Computed values

When defect chalcopyrite zinc aluminum selenide is calculated with HSEsol, the net spin moment is 0.00 μ_B/atom.
We ran r2SCANh on orthorhombic lutetium fluoride (LuF3) (Cmcm, #63) and found that its net spin moment is 0.00 μ_B/atom.